compound & system & functional & remark & ²⁷Al principal hyperfine constant A$_{ii}$ (smallest in magnitude) [MHz] & intermediate-magnitude principal value of the ²⁷Al hyperfine tensor [MHz] & largest-magnitude principal component of A(²⁷Al) [MHz] \\
\hline
theta-aluminium oxide & Hf–vacancy complex (Hf$_{Al}$–V$_{Al}$), charge -1, spin 1/2, on the Al site with 4 O at a mean 1.77 Å and the Al site with 6 O at a mean 1.93 Å, about Cs symmetry, nucleus: Al with 4 O at 1.75 to 1.80 Å, 3.13 Å from the atom with the most spin, mean of 2 alike & HSE06 & the isotropic part lacks core polarization & 0.00 & -1.70 & -1.76 \\